formula & symmetry & case & method & remark & result \\
\hline
4H-SiC (P63mc) with S on 1.56% of the Si sites (7.6×10²⁰ cm⁻³) & - & periodic array of neutral dopants, site beside 4 C (hexagonal), at the undoped r2SCAN lattice, site symmetry m, no spin-orbit coupling & LAK on r2SCAN geometries & not checked against measurements; another form is close in energy, and other methods may prefer it & ΔE_VBM (doped minus undoped, host cores aligned) 0.043 eV; spectral weight PKm(k) of the valence band edge state 86 %; S share of the VB edge 3.9 %; conduction-band shift ΔEc relative to the undoped crystal, aligned at the host cores 0.001 eV; spectral weight PKm(k) of the conduction band edge state 69 %; CBM weight on S 2.2 % \\
HfO2 & Pca21 & W on Hf's site, charge -2, spin 1, about C1 symmetry, nucleus: Hf with 7 O at 2.05 to 2.24 Å, 3.39 Å from the atom with the most spin & PBEsol on HSE06 geometries & hardly checked against measurements for such a metal; this charge is never the stable one; the electron may be partly the host's own; the isotropic part lacks core polarization & isotropic component of the ¹⁷⁷Hf hyperfine tensor 16.2 MHz; ¹⁷⁷Hf dipolar HFC A_dip (A∥ = A_iso + 2A_dip) -0.40 MHz \\
4H-SiC & - & complex of substitutional P on the C site and substitutional Cl on the C site, 4H polytype, charge -1, spin 1/2, on the hexagonal site of C and the quasi-cubic site of C, about C1 symmetry, nucleus: Si with 3 C at 1.83 to 1.84 Å and 1 Cl at 2.38 Å, with the most spin & r2SCAN on HSE06 geometries & probably depends on the cell's size; the isotropic part lacks core polarization & isotropic HFCC of ²⁹Si -79.7 MHz; silicon-29 dipolar hyperfine coupling constant (A∥ − A_iso)/2 -36.4 MHz \\
OH–Si(111) with 100% coverage of the atop sites & - & Mo atom (in Cl2MoO2; bonded to 2 O and 2 Cl, and to 2 O of the surface) of reacted MoO2Cl2 (split into Cl2MoO (on O) and O (on Si)), coverage 0.87 × 10¹⁴ cm⁻² & r2SCAN ΔSCF on r2SCAN+rVV10 geometries & not checked against measurements; an idealized termination; other products may be lower; less sure, as electrons probably drifted into a level that the hole pulls down; less sure for a transition metal in a compound & Mo 3d5/2 BE shift relative to gas-phase MoO2Cl2 (Mo bonded to 2 O and 2 Cl) -5.10 eV; final-state (relaxation) contribution to the Mo 3d5/2 binding-energy shift vs Mo bound to 2 O and 2 Cl in gaseous MoO2Cl2 -1.88 eV \\
a-In-Ga-O (cation ratio In:Ga = 3:1) & - & metal with the most spin at an O vacancy holding one H (charge 0; with one electron trapped on metals) & r2SCAN & not checked against measurements; a learned potential made the glass; this method's Ga and In couplings were 30 to 70% too small in two measured radicals; the isotropic part lacks core polarization; such forms are almost never the stable ones; most sites may ionize in a larger cell & mean ¹¹⁵In Fermi-contact coupling over 4 sites that are In 4149 MHz; ¹¹⁵In isotropic hyperfine constant A_iso (lowest of the 4 sites at which that atom is In) 2528 MHz; ¹¹⁵In isotropic hyperfine constant A_iso (highest of the 4 sites at which that atom is In) 6367 MHz; scatter (1σ) of the isotropic ¹¹⁵In hyperfine coupling over 4 sites where that is In 1606 MHz \\
monoclinic ZrO2 & P21/c & C on O's site next to Ta on Zr's site, charge 0, spin 1/2, on the O site with 4 Zr at a mean 2.21 Å, about C1 symmetry & PBEsol on HSE06 geometries & this charge is never the stable one & integrated spin density summed over all C sites 0.63 electrons; integrated spin density summed over all O sites 0.25 electrons; integrated spin density summed over all Ta sites 0.00 electrons; integrated spin density summed over all Zr sites 0.12 electrons \\
short-circuited Pt(111)/wurtzite Al0.67Sc0.33N(0001)/Pt(111) capacitor & - & 8 cation planes thick, ordered alloy with zigzag chains of the rarer cation, fcc Pt strained to fit the film, abrupt single-domain model, with Ta in place of the metal of the electrode's first plane at its top interface, polarized away from the top interface, planes counted from the interface that the polarization points away from & r2SCAN+rVV10 & not checked against measurements; an electrode reconstructed & out-of-plane polar displacement of cations relative to anions in cation layer 1 0.62 Å; out-of-plane polar displacement of cations relative to anions in cation layer 2 0.53 Å; out-of-plane polar displacement of cations relative to anions in cation layer 3 0.54 Å; out-of-plane polar displacement of cations relative to anions in cation layer 4 0.55 Å; out-of-plane polar displacement of cations relative to anions in cation layer 5 0.55 Å; out-of-plane polar displacement of cations relative to anions in cation layer 6 0.54 Å \\
amorphous InGaZnO4 (cooled at 3 K/ps) & - & O atom (neighbours Ga at 1.82 Å (which has 4 O), Zn at 1.94 Å (4 O), In at 2.07 Å (5 O)), defect-free, quenched sample 6 & HSE06 ΔSCF on r2SCAN geometries & not checked against measurements; a learned potential made the glass & core-electron binding energy shift ΔCEBE of O 1s from the O mean in the defect-free film -0.08 eV \\
amorphous phase of In-Ga-Zn-O with 4:1:1 cation stoichiometry & - & In atom (bonded to 6 O; 3.22 Å from the defect) at an O vacancy holding two H (charge +2; as one H on metal and a hydroxyl; the missing O was bonded to 3 In and 1 Zn; nearest metals In at 2.1 Å, In at 2.3 Å, Zn at 2.3 Å, In at 2.6 Å and Ga at 3.3 Å) & r2SCAN & not checked against measurements; a learned potential made the glass; without the cell's charged background, about 0.2 eV higher per unit of positive charge; with the core hole its sign may differ & In 1s BE shift (initial state only) vs. mean In BE of the defect-free film 0.33 eV; defect-induced initial-state shift in the In 1s binding energy of the same atom 0.11 eV \\
the reaction CH3CH(CH3)NCHCHNC(CH3)CH3* → CH3CH(CH3)NCHCNC(CH3)CH3* + H* on Ni(111) & - & - & RPBE//rev-vdW-DF2 & - & ETS − EIS, with the adsorbed reactant as initial state 0.43 eV \\
α-phase AlF3(11-20) & - & reaction Al(Me2amd)3* → Al vacancy + Al(Me2amd)3(g) (Me2amd = N,N'-dimethylacetamidinate) at a top Al atom (originally bonded to 5 F), 1.39 nm^2 surface supercell & HSE06-D3(BJ)//r2SCAN+rVV10 & not checked against measurements; a state may be metastable & energy cost of releasing the etch product from the surface into the gas phase 4.27 eV \\
AlN(10-10) terminated by Al–OH and N–H groups (one per surface Al and N, respectively) & - & reaction O-H* + TiCl4 → O-TiCl3* + HCl (first ligand exchange), slab area 0.93 nm² per cell & HSE06-D3(BJ)//r2SCAN+rVV10 & not checked against measurements & E(pre-reaction complex) − E(surface) − E(gas-phase reactant) -1.89 eV; net energy change from isolated reactants to isolated products at the most favorable site examined -1.11 eV \\
amorphous phase of In-Ga-Zn-O with 1:4:1 cation stoichiometry & - & O atom (bonded to 1 In, 2 Ga and 1 Zn at 1.89 to 2.20 Å), pristine structure from quench run 3 & HSE06 on r2SCAN geometries & such values missed their lab check; a learned potential made the glass & ¹⁷O NMR quadrupolar coupling parameter C_Q 2.25 MHz \\
TiSi & Pnma & Ar_{i} diffusion, along [010], the fastest diffusion direction & r2SCAN + harmonic transition-state theory & not checked against measurements; the small cell strains the interstitial, raising its energy; the small cell strains the saddle, raising its energy; the barrier for three-dimensional diffusion is at rougher settings; one hop wasn't confirmed by a DFT saddle, so a barrier may be higher; most of the impurity would be trapped at vacancies, so a measured diffusivity would be lower & log10 of the diffusion coefficient in m²/s at 100 °C -24.9; log10 of the diffusion coefficient in m²/s at 400 °C -16.6; log10 of the diffusion coefficient in m²/s at 800 °C -12.7; effective activation energy of diffusivity, −kB d(ln D)/d(1/T), at 400 °C 1.38 eV; log10 D0 (D0 in m²/s, T = 400 °C) -6.3 \\
amorphous phase of In-Ga-Zn-O with 2:1:3 cation stoichiometry & - & O atom (neighbours Zn at 1.81 Å (which has 3 O), Zn at 1.85 Å (4 O), Zn at 1.94 Å (4 O)), non-defective cell, melt-quench realization 5, spectrum broadened by 1 eV, photon energies calibrated using the experimental ZnO peak & r2SCAN with half a core hole & such values missed their lab check; a learned potential made the glass & O K-edge XANES onset energy at σ = 0.25 Mb 531.82 eV; centre of gravity of the oxygen K-edge X-ray absorption spectrum over 528–548 eV 539.16 eV; photon energy of the 1st of 3 absorption maxima at the oxygen K edge 533.3 eV; energy position of oxygen K-edge XANES peak 2 of 3 536.4 eV; E_peak (O K-edge absorption, peak 3 of 3) 546.9 eV \\
luzonite-type AlGa3As4 & - & substitutional C on the As site, alloy with an ordered atomic arrangement & r2SCAN with HSE06 band edges + a hydrogenic model with r2SCAN's band mass & this method missed its lab check & transition level ε(0/-) measured from the VBM 0.04 eV; transition level ε(0/-) measured down from the CBM 1.63 eV \\